Crystal; Symmetry; Theory; Remark; Result
NaBaAgHfS4; P-42c; SCAN; doubtful: it includes the strain energy of another functional's geometry; ΔE_f -1.6 eV/atom
ilmenite-type MgSnO3; R-3; rigid-ion Morse (force field); -; "elastic stiffness constant C44 53.89 GPa; Poisson's ratio (Voigt–Reuss–Hill average) 0.301; polycrystalline longitudinal elastic wave velocity v_l 6.606 km/s; v_t (polycrystal) 3.525 km/s; Debye temperature Θ_D from the average sound velocity 520.1 K"